Within AM05, a neutral Mg vacancy (VMg) in CdMgO2 (#122) (calculated in a cell of 32 atoms) is found to have a cell spin magnetic moment of 2 μB and a maximum local spin moment of 0.376 μB. Within PET-OMat-S (machine-learned potential), a Pb3SeTe2(1 0 0) slab (#59) (8.9 Å thin film) is found to have a γ_surf of 0.20 J/m2.